{"formula": "Ta4PtC4", "sg": "I4/m", "xc": "DFT-PBEsol", "B0 [GPa]": 248}
{"formula": "In3O4", "sg": "#227", "xc": "DFT-PBEsol", "B0 [GPa]": 135}
{"formula": "Rb3AuSe2", "sg": "#167", "xc": "r2SCAN+rVV10", "B0 [GPa]": 19}
{"formula": "LiMgMn2Te4", "sg": "I-4", "xc": "DFT (r2SCAN)", "B0 [GPa]": 32}
{"formula": "Ag2WS4", "sg": "#121", "xc": "r2SCAN+rVV10", "B0 [GPa]": 25}
{"formula": "MgW2N4", "sg": "R-3m", "xc": "r2SCAN+rVV10", "B0 [GPa]": 170}
{"formula": "Y2MgSe4", "sg": "#227", "xc": "DFT (r2SCAN)", "B0 [GPa]": 56}
{"formula": "GdFeSb17As5S36", "sg": "#1", "xc": "r2SCAN+rVV10", "B0 [GPa]": 23}
{"formula": "MgZn3Po4", "sg": "#215", "xc": "r2SCAN+rVV10", "B0 [GPa]": 41}
{"formula": "cubic Si3N4", "measured": "bulk modulus = 290 GPa (γ, spinel, equation of state)", "xc": "r2SCAN+rVV10", "B0 [GPa]": 325}
{"formula": "Re3InAs5Te", "sg": "#42", "xc": "r2SCAN+rVV10", "B0 [GPa]": 162}
{"formula": "Ti3PtC2", "sg": "#194", "xc": "DFT-PBEsol", "B0 [GPa]": 226}
{"formula": "Ti4Au4N3", "sg": "#187", "xc": "DFT (r2SCAN)", "B0 [GPa]": 194}
{"formula": "TiNb3In10", "sg": "Amm2", "xc": "DFT (r2SCAN)", "B0 [GPa]": 93}
{"formula": "Ti2OsO6", "sg": "#113", "xc": "DFT (r2SCAN)", "B0 [GPa]": 248}
{"formula": "CaCu4Al", "sg": "#65", "xc": "DFT (r2SCAN)", "B0 [GPa]": 98}
{"formula": "CdGe2I2Br4", "sg": "P-3m1", "xc": "r2SCAN+D4", "B0 [GPa]": 17}
{"formula": "BaCdS2", "sg": "Pnma", "xc": "r2SCAN+rVV10", "B0 [GPa]": 47}
{"formula": "InGaN2", "sg": "#81", "xc": "DFT (r2SCAN)", "B0 [GPa]": 165}
{"formula": "YB3O6", "sg": "#72", "xc": "DFT (r2SCAN)", "B0 [GPa]": 155}
{"formula": "NiFe2InTe3", "sg": "C2/m", "xc": "DFT (r2SCAN)", "B0 [GPa]": 36}
{"formula": "LiCu3", "sg": "#194", "xc": "DFT (r2SCAN)", "B0 [GPa]": 107}
{"formula": "YPdAu", "sg": "#107", "xc": "DFT (r2SCAN)", "B0 [GPa]": 108}
{"formula": "GdAl", "sg": "#57", "xc": "DFT (r2SCAN)", "B0 [GPa]": 63}